Calculations on tetragonal HfFeRu4Ge2 [#141] (transition: Curie) with PBE force theorem yield a force-theorem Weiss temperature of 569 K, a force-theorem magnon bandwidth of 109 meV and a force-theorem spin wave stiffness coefficient of 276 meV Å².